[RPBE//rev-vdW-DF2] *HCOOH → *COOH + *H on Mo(110) predosed with chlorine to 5.3 atoms nm⁻², cell cross-section 1.12 nm^2 (remark: the barrier may be too high, as the path starts above the reactants' lowest state; the layer rearranges into a higher form than its reference, and a lower one may exist): activation energy of the reverse reaction from the separately adsorbed products = 0.70 eV, ΔE_a,app (covered − clean), with gas-phase reference states = 0.67 eV
[optB88-vdW//rev-vdW-DF2] the reaction CH2CHC* → CH2* + CHC* on Co/Si-terminated CoSi(100) precovered with 15.4 Si per nm², 1.17 nm² cell (remark: the same calculation in rev-vdW-DF2 missed its lab check on clean surfaces' barriers; the surface itself rearranges; the barrier may be too high, as the path starts above the reactants' lowest state): activation energy of the reverse reaction from the separately adsorbed products = 2.75 eV
[RPBE//rev-vdW-DF2] H loss from SiHCl3* to give SiCl3* and H* on the Si-terminated (111) facet of C54-type TiSi2 already carrying 8.8 Si adatoms per nm², cell cross-section 1.36 nm^2: activation energy of the reverse reaction from the separately adsorbed products = 1.66 eV, energy of the activated complex relative to the reactant in the gas phase = 1.41 eV
[optB88-vdW//rev-vdW-DF2] dissociation step H2(a) → 2 H(a) on Ru(10-15) bearing an adlayer of 2.4 EtCp per square nanometre, cell cross-section 1.69 nm^2 (remark: the same calculation in rev-vdW-DF2 missed its lab check on clean surfaces' barriers): activation energy of the reverse reaction from the separately adsorbed products = 0.78 eV, energy of the activated complex relative to the reactant in the gas phase = -0.14 eV
[RPBE//rev-vdW-DF2] *HCOOH → *COOH + *H on Rh(111) predosed with chlorine to 6.0 atoms nm⁻², cell cross-section 1.01 nm^2: activation energy of the reverse reaction from the separately adsorbed products = 0.79 eV
[r2SCAN+rVV10//rev-vdW-DF2] the reaction CO* → C* + O* on Al-terminated θ-CuAl2(001) precovered with 10.9 O per nm², 1.46 nm² cell (remark: the same calculation in rev-vdW-DF2 missed its lab check on clean surfaces' barriers; the surface itself rearranges; the layer rearranges into a higher form than its reference, and a lower one may exist; the layer has a lower arrangement that the search missed; the saddle has no imaginary mode on a rigid slab; may include a further rebuilding of the surface; the saddle is mainly another motion than the bond's breaking): activation energy of the reverse reaction from the separately adsorbed products = 3.51 eV
[rev-vdW-DF2] SiI4* → SiI3* + I* on Si-terminated tetragonal MoSi2(112) with 7.3 preadsorbed Si atoms/nm², cell cross-section 1.24 nm^2 (remark: this method missed its lab check on clean surfaces' barriers; the surface itself rearranges; the layer rearranges into a lower form than its reference; the search may have missed a lower arrangement of the layer): activation energy of the reverse reaction from the separately adsorbed products = 1.61 eV
[r2SCAN+rVV10//rev-vdW-DF2] HF(ads) → F(ads) + H(ads) on Ir(111) with 13.6 F atoms per nm² preadsorbed, cell cross-section 1.03 nm^2 (remark: the same calculation in rev-vdW-DF2 missed its lab check on clean surfaces' barriers; only an estimate, as no saddle converged; a reactant or product has no intact minimum): activation energy of the reverse reaction from the separately adsorbed products = 1.05 eV, energy of the activated complex relative to the reactant in the gas phase = 0.72 eV, ΔE_a,app (covered − clean), with gas-phase reference states = 0.50 eV
[optB88-vdW//rev-vdW-DF2] reaction dmap* → CH3N(CH3)CH2C(CH3)O* + H* on Ni/Si-terminated NiSi(111) precovered with 10.4 O per nm², 1.16 nm² cell, dmap: 1-dimethylamino-2-propoxide (remark: the same calculation in rev-vdW-DF2 missed its lab check on clean surfaces' barriers; the surface itself rearranges; the layer rearranges into a lower form than its reference; the layer has a lower arrangement that the search missed; the search may have missed a lower arrangement of the layer; may include a further rebuilding of the surface): activation energy of the reverse reaction from the separately adsorbed products = 1.92 eV
[rev-vdW-DF2] reaction RuO4* → RuO3* + O* on Al-terminated RuAl(100) precovered with 16.7 O per nm², cell cross-section 1.07 nm^2 (remark: this method missed its lab check on clean surfaces' barriers; the surface itself rearranges; the layer rearranges into a lower form than its reference; an adsorbed state may be short-lived; the layer has a lower arrangement that the search missed; a reactant or product has no intact minimum): activation energy of the reverse reaction from the separately adsorbed products = 2.52 eV